According to PBE, Li14Si3B3 (Pm) has a density of 1.23 g/cm³, an E_hull (compound itself excluded from the hull) of 66 meV per atom, an E_coh per atom of 2.90 eV per atom and a D(EF) of 0.21 per eV per atom.
At the PBE level, Nd2AlO3N (I4mm, no. 107) shows a density of 7.12 g/cm³ and an E_hull (compound itself excluded from the hull) of 72 meV per atom. Experiment gives it a density of 7.05 g/cm³ (tetragonal, experimental, not X-ray).
According to optB86b-vdW, (Se8IBr)(IBr) (P1, no. 1) has a density of 5.01 g/cm³ and an E_hull (compound itself excluded from the hull) of 37 meV per atom.
According to r2SCAN+U, MnRhF6 (P-1, no. 2) has a density of 4.70 g/cm³ and an E_hull (compound itself excluded from the hull) of 30 meV per atom.
According to PBEsol, Sr2Ta2O7 (Cmc21, no. 36) has a density of 7.07 g/cm³.
According to r2SCAN, TiTaNb (Pnma) has a density of 10.04 g/cm³, an E_hull (compound itself excluded from the hull) of 48 meV per atom, an E_coh per atom of 6.31 eV per atom and a D(EF) of 1.42 per eV per atom.
According to PBE, Bi2GeO5 (Cmc21, no. 36) has a density of 7.77 g/cm³, an E_hull (compound itself excluded from the hull) of 10 meV per atom and an E_coh per atom of 4.45 eV per atom.
At the r2SCAN+rVV10 level, AgAl3S5 (P1, no. 1) shows a density of 3.04 g/cm³, an E_hull (compound itself excluded from the hull) of 28 meV per atom and an E_coh per atom of 4.38 eV per atom.